Calculated properties

Crystal & Space group & System & Method & Remark & Result \\
\hline
TaMo5N6 & C2/m & +1% biaxial strain in the (001) plane & DFT-LDA & - & density of states within about 0.4 eV of the Fermi level 0.412 states/eV per atom; energy relative to the unstrained cell 4.119 meV/atom; mean in-plane stress, positive in tension 7.227 GPa \\
cubic NiFeO2 & Fd-3m & - & PW91 & not the ground state & density of states within about 0.4 eV of the Fermi level 1.441 states/eV per atom; spin polarisation near the Fermi level -38.47 %; largest spin moment on one atom 3.322 μB \\
trigonal Sn6CuTi10 & P-31m & - & DFT-LDA & - & density of states within about 0.4 eV of the Fermi level 0.979 states/eV per atom \\
Si2CGe & P3m1 & at 16 GPa & optB86b-vdW & - & density of states within about 0.4 eV of the Fermi level 0.249 states/eV per atom \\
orthorhombic ordered Hf0.25Ti0.75Si & Pmn2_1 & (001) in-plane biaxial strain of -1.5% & DFT (PBE) & doubtful: the average over energy may be far from the value at the Fermi level itself, and can even change the other way & density of states within about 0.4 eV of the Fermi level 0.346 states/eV per atom \\
TiSn2PtS8 & P2/m & -0.75% uniaxial strain along [100] & DFT-LDA & - & density of states within about 0.4 eV of the Fermi level 0.190 states/eV per atom \\
orthorhombic VAlLiP3 & Ama2 & - & DFT-LDA & - & density of states within about 0.4 eV of the Fermi level 0.401 states/eV per atom \\
W3TaS4Se4 & P-6m2 & - & PBE+D3(BJ) & doubtful & density of states within about 0.4 eV of the Fermi level 0.212 states/eV per atom \\
rhombohedral NbLi8O6 & R-3 & - & DFT-LDA & doubtful & density of states within about 0.4 eV of the Fermi level 0.310 states/eV per atom \\
monoclinic Zr2HfN3 & C2/m & - & DFT (PBE) & - & density of states within about 0.4 eV of the Fermi level 0.321 states/eV per atom; energy relative to the P2/m order -2.243 meV/atom \\
Mo2C & Pbcn & +3% uniaxial strain along [100] & DFT (PBE) & - & density of states within about 0.4 eV of the Fermi level 0.626 states/eV per atom; energy relative to the unstrained cell 9.784 meV/atom; uniaxial stress, positive in tension 8.552 GPa \\
monoclinic Sn4Cu3Au4Pd & C2/m & - & DFT-LDA & - & density of states within about 0.4 eV of the Fermi level 0.319 states/eV per atom \\